Computed values

Compound & Symmetry & Theory & Mean electron effective mass [electron masses] \\
\hline
monoclinic CaLu2S4 & C2/m & r²SCAN & 0.55 \\
monoclinic potassium hexaiodotellurate & P2_1/c & r2SCAN+rVV10 & 0.75 \\
tetragonal barium hydride iodide & P4/nmm & r2SCAN+rVV10 & 0.48 \\
trigonal Li2BaSrBi2 & P-3m1 & r2SCAN+rVV10 & 0.39 \\
monoclinic LiZnBO3 & C2/c & r²SCAN & 0.52 \\
rhombohedral GaSiS & R-3m & r2SCAN+D4 & 0.23 \\
KLaSn2O6 & Pmn21 & r²SCAN & 0.39 \\
Cs2Te5 & Cmcm & r2SCAN+rVV10 & 0.35 \\